DFT results

Within harmonic transition-state theory on rev-vdW-DF2, the reaction Ir(CH2CHCHCH2)(Cp)* + O* → Ir(CH2CHCHCH2)* + cyclo[CH(O)CHCHCHCH]* on Ir(211) (remark: this method missed its lab check on barriers; the barrier may be far too high, as the path may not begin at the reactant's lowest pose; DFT didn't follow the whole path) is found to have a common logarithm of the rate constant of the forward reaction in s⁻¹ per site, at 200 °C and unit coverages of -25.0, a common logarithm of the rate constant of the forward reaction in s⁻¹ per site, at 300 °C and unit coverages of -18.5, a common logarithm of the rate constant of the forward reaction in s⁻¹ per site, at 400 °C and unit coverages of -13.8 and a 300 °C reverse rate constant per site at unit coverages, log10(k/s⁻¹) of -26.0.